compound	symmetry	system	functional	result
Mn2NiPdAl4	Pmmm	2 + 2 superlattice	PBEsol	N(E) within ~0.4 eV of E_F 0.527 states/eV per atom; spin polarisation near the Fermi level -32.17 %; largest single-site spin moment (m_max) 2.104 Bohr magnetons; magnetocrystalline anisotropy per atom (positive favours an easy axis over an easy plane) 0.101 meV per atom; uniaxial magnetocrystalline anisotropy constant K_u (positive for easy axis) 1.275 MJ/m³; orbital magnetic moment of the most magnetic element 0.024 Bohr magnetons
VNbC2	P4/mmm	(1+1) SL	HISS	volume 9.9 Å^3/atom